According to DFT-r2SCAN, the (010) surface of Mg16Hf16PN31 [Fmm2] has a surface energy of 1.1 J/m². At the r2SCAN+rVV10 level, Bi$_{2}$Ir$_{2}$PtTe$_{4}$ [P-3m1, no. 164] shows a magnetic moment of 0.0 μB per atom. At the r2SCAN+rVV10 level, a CMgO$_{3}$(100) slab [Pnma, no. 62] (remark: about 0.6 eV less on a face of like energy) shows a semilocal ionisation energy of 7.47 eV and a semilocal electron affinity of 2.10 eV. According to the study of adsorption in HSE06+D4 (starting from r2SCAN's structures), the (111) surface of CuReO4 [Fd-3m] has an adsorption energy of H2O by HSE06+D4 of -0.36 eV, an adsorption energy of NH3 by HSE06+D4 of -0.65 eV and an adsorption energy of H2O less that of NH3 by HSE06+D4 of 0.28 eV.